Simulation summary

CeBS3 (space group Pna21) | r2SCAN | slope of Eg versus pressure: -14.9 meV/GPa | calculated band-gap deformation potential dE_g/d ln V: 0.83 eV | calculated rate of change of the minimum vertical gap with the natural logarithm of volume: 0.76 eV | log-log slope of magnetic moment versus volume: 0.11 | inverse volume compressibility: 55.9 GPa
MgMnV4O12 (space group C2) | r²SCAN+U | elastic constant C46: -9.4 GPa
CuKCl2 (space group R-3m) | r²SCAN+rVV10 | calculated VBM–CBM gap: 3.38 eV
ZnAg6La2 (space group P-3m1) | r2SCAN | width of the energy range where the principal components of Re ε differ in sign: 0.00 eV | mean imaginary part of the interband dielectric function from 800 to 2500 nm: 40
PtMnGe (space group Pnma) | r2SCAN | maximum spin moment within an atomic sphere: 4.15 μ_B | min E(other magnetic orders) − min E(altermagnetic orders): -75 meV per magnetic atom
Sc(HCO2)3 (space group R-3c) | HSE06 | calculated VBM–CBM gap: 5.55 eV
CrAs (space group P63/mmc) | r2SCAN | magnitude of the As quadrupole coupling constant: 24.2 MHz | As NQR frequency ν_NQR (highest line): 12.1 MHz
PtPd6Mg (space group P4/mmm) | r2SCAN | saturation magnetization: 0.12 T | P(EF): -35 %